First-principles data

Sn<sub>7</sub>Si<sub>9</sub> in No. 160 (in the Ge<sub>7</sub>Si<sub>9</sub> lattice) was studied in SG4, where its calculated bandgap equals 0.00 eV.